PBEsol on r²SCAN geometries predicts that Hf at an W site in a-WN (unweighted average over sites) (remark: not checked against measurements; a learned potential made the glass; sites were chosen for an easy hop of the host's atom) has an E_bind to an adjacent W vacancy (> 0 for attraction) of -0.12 eV, a migration barrier into a neighboring W vacancy of 0.63 eV and a vacancy-mechanism activation energy referenced to W self-diffusion, ΔEm − Eb with Eb positive for attraction of -0.45 eV. r2SCAN meta-GGA gives the complex formed by Ga-site Si and Ga-site Al (SiGa–AlGa) in monoclinic InGaZnO₄ in P2/m (Ga and Zn ordered in rows, charge +1, atom: Al with 4 O at 1.74 to 1.80 Å, part of the defect) a ground-state Bader charge of Al of 2.49 e. r²SCAN+rVV10 gives the reaction HfCl4 → HfCl3* + Cl* at a full inhibitor layer of 1,2,4-triazole (bound by triazole → C2H3N3*; 3.8 per nm²) on bare Ru(0001) slab (1.57 nm² supercell) (remark: an unconfirmed saddle; the inhibitors move aside, over an unknown barrier) a Bader net atomic charge of the reacting Ru at the saddle point of 0.14 e, a Bader net atomic charge of the reacting Hf at the saddle point of 2.48 e and a Bader net atomic charge of the reacting Cl at the saddle point of -0.58 e. r²SCAN+rVV10 gives pseudomorphic Ag/Rh(111) a pseudomorphic strain of the layer relative to its own face-centred cubic (111) plane (positive when stretched) of -7.1 %.